Calculated properties

- CuInGeS$_4$ (I-4, no. 82): HSE06+D3 theoretical minimum direct band gap 2.59 eV, theoretical electronic band gap E$_g$ with SOC included 2.59 eV, crystallographic density D$_x$ 4.20 g/cm³, decomposition energy ΔE$_d$ (compound minus competing phases) 1 meV per atom; vs expt.: CuInGeS4 (tetragonal): density = 4.02 g/cm³ (directly measured density)
- Li2CuGe (F-43m): r2SCAN formation energy per atom -0.3 eV/atom
- BaCuN (barium copper nitride) (C2/c, no. 15): r2SCAN crystallographic density D$_x$ 5.76 g/cm³, decomposition energy ΔE$_d$ (compound minus competing phases) -37 meV per atom, cohesive energy of the solid 4.06 eV/atom, density of states at the Fermi level 0.02 per eV per atom
- Ca-Ni-Ir compound CaNiIr (Imma, no. 74): r2SCAN crystallographic density D$_x$ 9.84 g/cm³, decomposition energy ΔE$_d$ (compound minus competing phases) 20 meV per atom, cohesive energy of the solid 5.02 eV/atom, density of states at the Fermi level 0.65 per eV per atom